Simulation summary

Ru (0001), bare, inhibitor layer of imidazole (bound by imidazole → C3H3N2* + ½ H2), A = 1.57 nm² per cell; rev-vdW-DF2//r2SCAN+rVV10 (remark: r2SCAN+rVV10 missed its lab check on layers' densities and losses; this form may be reached only by further steps); saturation coverage θ_sat (filled until no sites remain or further molecules gain over 1.5 eV less than the first) 4.4 molecules per nm²